DFT results

When Ca6CP2Te (space group No. 123) is calculated with PBEsol, the density is 2.532 g/cm³, the mean distance to the nearest neighbour is 2.836 Å, the lattice constant a is 5.203 Å, the lattice constant c is 10.71 Å and the mean distance from the P site to its 6 nearest neighbours is 2.666 Å.

When Mg6S3SeTe2 (space group No. 156) is calculated with PBEsol, the density is 3.022 g/cm³, the mean distance to the nearest neighbour is 2.519 Å, the lattice constant a is 4.230 Å, the lattice constant c is 20.43 Å and the mean distance from the Mg site to its 4 nearest neighbours is 2.586 Å.

When ScB3N4 (space group No. 187) is calculated with rev-vdW-DF2, the density is 2.571 g/cm³, the mean distance to the nearest neighbour is 1.657 Å, the lattice constant a is 2.869 Å, the lattice constant c is 12.08 Å and the mean distance from the Sc site to its 3 nearest neighbours is 1.657 Å.

We ran PBEsol on rock salt AgF and found that its density is 7.255 g/cm³, its mean distance to the nearest neighbour is 2.440 Å, its lattice constant a is 4.879 Å and its mean distance from the F site to its 6 nearest neighbours is 2.440 Å. Experimentally, AgF (Fm-3m) has a density of 7.076 g/cm³ (rock salt (B1)) and a = 4.94 Å (rock-salt).

When LuDyFe4 (space group No. 216) ((001) in-plane biaxial strain of -2.4%) is calculated with PBEsol, the density is 10.96 g/cm³, the mean distance to the nearest neighbour is 2.569 Å, the shortest distance from Dy to its first shell of neighbours is 2.858 Å, the longest distance from Dy to its first shell of neighbours is 3.024 Å and the strain normal to the (001) plane is 2.712 %.

When PtCu2 (space group No. 71) is calculated with PBE (remark: doubtful), the density is 13.44 g/cm³ and the mean distance to the nearest neighbour is 2.628 Å.

When ordered AlSb0.5P0.5 (space group No. 187) is calculated with PBE+D3(BJ), the density is 3.560 g/cm³, the mean distance to the nearest neighbour is 2.467 Å, the lattice constant a is 4.273 Å, the lattice constant c is 6.097 Å and the mean distance from the Sb site to its 3 nearest neighbours is 2.467 Å.

When TaRe (space group No. 129) is calculated with PBE, the density is 18.52 g/cm³, the mean distance to the nearest neighbour is 2.746 Å, the lattice constant a is 3.193 Å, the lattice constant c is 6.459 Å and the mean distance from the Re site to its 8 nearest neighbours is 2.758 Å.

When TiO2 (space group P3121) is calculated with PBE, the density is 2.194 g/cm³, the mean distance to the nearest neighbour is 1.822 Å, the lattice constant a is 5.755 Å, the lattice constant c is 6.323 Å and the shortest distance from Ti to another atom is 1.822 Å. Experimentally, TiO2 (phase not stated) has a density of 4.17 g/cm³.

We ran PBE on SnCd2S3 (space group No. 139) and found that its density is 5.523 g/cm³, its mean distance to the nearest neighbour is 2.726 Å, its lattice constant a is 3.983 Å, its lattice constant c is 16.66 Å and its mean distance from the S site to its 6 nearest neighbours is 2.804 Å.

We ran r2SCAN+D3(BJ) on SnCuO2 (space group No. 99) and found that its density is 5.640 g/cm³, its mean distance to the nearest neighbour is 2.005 Å, its lattice constant a is 3.793 Å, its lattice constant c is 4.385 Å and its mean distance from the Cu site to its 4 nearest neighbours is 1.930 Å.

When ScTaO4 (space group No. 15) (under 10 GPa) is calculated with LDA, the density is 8.112 g/cm³, the mean distance to the nearest neighbour is 1.936 Å and the shortest distance from Ta to another atom is 1.906 Å.

We ran PBEsol on Mn6ZnSnC2 (space group No. 123) and found that its density is 8.074 g/cm³, its mean distance to the nearest neighbour is 2.059 Å, its lattice constant a is 3.808 Å, its lattice constant c is 7.625 Å and its mean distance from the Sn site to its 12 nearest neighbours is 2.709 Å.

We ran PBE on ordered ZrGe0.5Si0.5O4 (space group No. 65) and found that its density is 5.174 g/cm³, its mean distance to the nearest neighbour is 1.892 Å, its lattice constant a is 6.507 Å, its lattice constant b is 6.670 Å, its lattice constant c is 6.080 Å and its mean distance from the Zr site to its 6 nearest neighbours is 2.091 Å.

When Mo3Co (space group No. 65) is calculated with LDA, the density is 10.46 g/cm³, the mean distance to the nearest neighbour is 2.501 Å, the lattice constant a is 3.252 Å, the lattice constant b is 4.138 Å, the lattice constant c is 8.182 Å and the mean distance from the Mo site to its 8 nearest neighbours is 2.650 Å.

When Fe4Co (space group Fmmm) is calculated with PBEsol, the density is 8.591 g/cm³, the mean distance to the nearest neighbour is 2.416 Å, the lattice constant a is 2.790 Å, the lattice constant b is 3.955 Å, the lattice constant c is 19.78 Å and the mean distance from the Co site to its 8 nearest neighbours is 2.416 Å.